First-principles data

Crystal, System, Theory, Remark, Result
a-InGaZnO (In:Ga:Zn = 1:1:4), "O atom (bonded to 1 In and 2 Zn; 3.62 Å from the defect) at an O vacancy with one H 2.1 Å away (charge -1; as H on metal; the missing O was bonded to 1 Ga and 2 Zn; the metals nearest to the vacant site are Ga at 1.5 Å, Zn at 1.6 Å, Zn at 1.9 Å, Ga at 3.3 Å and Zn at 3.4 Å)", LAK on r²SCAN geometries, "such values missed their lab check; a learned potential made the glass; it may ionize in a larger cell; metals trap two of the electrons, and in HSE06 such forms are almost never as stable as charge +1", quadrupole coupling C_Q of ¹⁷O 3.10 MHz
amorphous oxide of In and Zn in the atomic ratio 1:1, "O atom (bonded to 1 In and 3 Zn; 3.13 Å from the defect) at an O vacancy (charge 0; the missing O was bonded to 4 In; nearest metals In at 1.4 Å, In at 2.0 Å, In at 2.4 Å, In at 2.5 Å and Zn at 3.3 Å)", HSE06 on r²SCAN geometries, such values missed their lab check; a learned potential made the glass, quadrupole coupling C_Q of ¹⁷O -1.53 MHz
amorphous form of Ga2O3, "O atom (bonded to 3 Ga; to 4 Ga without the defect; 2.42 Å from the defect) at an O vacancy (charge +2; the missing O was bonded to 3 Ga; nearest metals Ga at 1.9 Å, Ga at 1.9 Å, Ga at 2.0 Å, Ga at 3.1 Å and Ga at 3.2 Å)", LAK on r²SCAN geometries, such values missed their lab check; a learned potential made the glass, quadrupole coupling C_Q of ¹⁷O 2.70 MHz
a-InGaZnO (In:Ga:Zn = 1:3:2), "O atom (bonded to 1 In and 2 Zn; 3.13 Å from the defect) at interstitial H (charge -1; as H on metal; nearest metals Zn at 1.8 Å, In at 2.0 Å, Zn at 2.0 Å, Ga at 3.1 Å and Zn at 3.6 Å)", LAK on r²SCAN geometries, such values missed their lab check; a learned potential made the glass; usually not the lowest form at this charge; includes a lasting rearrangement of the glass, quadrupole coupling C_Q of ¹⁷O 5.71 MHz
a-InGaZnO (In:Ga:Zn = 5:1:6), "O atom (bonded to 1 In, 1 Ga and 1 Zn; to 2 In, 1 Ga and 1 Zn without the defect; 3.22 Å from the defect) at an O vacancy (charge +2; the missing O was bonded to 2 In and 2 Zn; nearest metals In at 2.2 Å, Zn at 2.5 Å, Zn at 2.5 Å, Zn at 2.9 Å and Zn at 3.2 Å)", LAK on r²SCAN geometries, such values missed their lab check; a learned potential made the glass; includes a lasting rearrangement of the glass, quadrupole coupling C_Q of ¹⁷O 5.17 MHz
amorphous oxide of Ga and Zn in the atomic ratio 2:1, "O atom (bonded to 1 Ga and 2 Zn at 1.81 to 2.03 Å), non-defective cell, melt-quench realization 6", LAK on r²SCAN geometries, such values missed their lab check; a learned potential made the glass, quadrupole coupling C_Q of ¹⁷O 3.79 MHz
a-InGaZnO (In:Ga:Zn = 2:1:2), "O atom (bonded to 1 In, 1 Ga and 1 Zn; to 1 In, 1 Ga and 2 Zn without the defect; 2.46 Å from the defect) at an O vacancy holding two H (charge 0; as two H on metals; the missing O was bonded to 2 In and 1 Zn; nearest metals Zn at 2.0 Å, In at 2.1 Å, Zn at 2.9 Å, In at 3.1 Å and Zn at 3.4 Å)", r2SCAN, such values missed their lab check; a learned potential made the glass; includes a lasting rearrangement of the glass, quadrupole coupling C_Q of ¹⁷O 5.74 MHz; field-gradient asymmetry η 0.19
amorphous oxide of In and Ga in the atomic ratio 3:1, "O atom (bonded to 2 In and 1 Ga; 2.72 Å from the defect) at interstitial H (charge +1; as a hydroxyl; nearest metals Ga at 2.4 Å, In at 2.6 Å, In at 2.7 Å, In at 3.4 Å and In at 3.6 Å)", LAK on r²SCAN geometries, such values missed their lab check; a learned potential made the glass, quadrupole coupling C_Q of ¹⁷O 4.05 MHz
amorphous In-Zn oxide (In:Zn = 5:1), "O atom (bonded to 2 In and 1 Zn; 3.70 Å from the defect) at interstitial H (charge -1; as a hydroxyl; nearest metals Zn at 2.5 Å, In at 2.6 Å, In at 2.9 Å, In at 2.9 Å and In at 3.0 Å)", LAK on r²SCAN geometries, "such values missed their lab check; a learned potential made the glass; it may ionize in a larger cell; metals trap two of the electrons, and in HSE06 such forms are almost never as stable as charge +1", quadrupole coupling C_Q of ¹⁷O -3.88 MHz
a-InGaZnO (In:Ga:Zn = 1:1:2), "O atom (bonded to 1 Ga and 3 Zn; 2.86 Å from the defect) at interstitial H (charge -1; as a hydroxyl; nearest metals Ga at 2.3 Å, Zn at 2.4 Å, In at 3.0 Å, Ga at 3.1 Å and In at 3.1 Å)", r2SCAN, "such values missed their lab check; a learned potential made the glass; it may ionize in a larger cell; metals trap two of the electrons, and in HSE06 such forms are almost never as stable as charge +1", quadrupole coupling C_Q of ¹⁷O -2.84 MHz; field-gradient asymmetry η 0.87
amorphous InGaZnO4 of low density (4.75 g/cm³), "O atom (bonded to 1 In, 1 Ga and 1 Zn; 3.73 Å from the defect) at two interstitial H from a split H2 (charge 0; as one H on metal and a hydroxyl; the metals nearest to either H are Zn at 1.9 Å, In at 1.9 Å, Ga at 2.4 Å, In at 2.5 Å and Zn at 3.2 Å)", LAK on r²SCAN geometries, such values missed their lab check; a learned potential made the glass, quadrupole coupling C_Q of ¹⁷O 4.14 MHz
amorphous oxide of In and Ga in the atomic ratio 1:1, "O atom (bonded to 2 In and 1 Ga; 3.52 Å from the defect) at interstitial H (charge -1; as a hydroxyl; nearest metals Ga at 2.6 Å, In at 2.7 Å, In at 2.9 Å, In at 2.9 Å and Ga at 2.9 Å)", LAK on r²SCAN geometries, "such values missed their lab check; a learned potential made the glass; metals trap two of the electrons, and in HSE06 such forms are almost never as stable as charge +1", quadrupole coupling C_Q of ¹⁷O 4.71 MHz